## monoclinic Ga3BN3P [Cm], under 9 GPa pressure
r2SCAN results
density of states within about 0.2 eV of the Fermi level: 0.017 states/eV per atom

## hexagonal ZrIrAl [P-62m]
r2SCAN results
density of states within about 0.2 eV of the Fermi level: 0.542 states/eV per atom

## hexagonal Hf2Ti2Al3 [P6/mmm]
LAK results
density of states within about 0.2 eV of the Fermi level: 0.404 states/eV per atom

## tetragonal La2Ni4Al3Si [P-4m2]
rVV10 results
density of states within about 0.2 eV of the Fermi level: 0.747 states/eV per atom

## orthorhombic TiN2 [Pnnm], same cell size and shape as RuN2
LDA results
density of states within about 0.2 eV of the Fermi level: 0.163 states/eV per atom

## monoclinic W2S3 [P2_1/m]
rSCAN results
density of states within about 0.2 eV of the Fermi level: 0.314 states/eV per atom

## tetragonal YHg2Ga2 [I4/mmm], same cell size and shape as YZn2Ga2
MS-PBEl results
density of states within about 0.2 eV of the Fermi level: 0.244 states/eV per atom

## orthorhombic Ti3Se [Cmcm]
PBEsol+SOC results
density of states within about 0.2 eV of the Fermi level: 0.823 states/eV per atom